Computed values

Formula & Symmetry & System & Theory & Remark & Result \\
\hline
NiCl$_2$/NiSi(111) adsorption system (Ni/Si-terminated, precovered with 2.6 Si atoms nm⁻²) & - & 1.16 nm² of surface per periodic cell & RPBE//rev-vdW-DF2 & the same calculation in rev-vdW-DF2 missed its lab check on clean surfaces; it may split as it lands & ΔE$_{ads}$ (negative for stable adsorption) -2.42 eV; coverage-induced change in adsorption energy from the clean surface (positive if weaker) 0.53 eV \\
cubic Y2O3 & Ia-3 & Si on Y's site, charge +2, C1 but nearly C2 symmetry, local vibrational mode: the 2nd highest of 4 & RPBE at r2SCAN's lattice & its lab check passed, but had no case like this & harmonic wavenumber 759 cm⁻¹ \\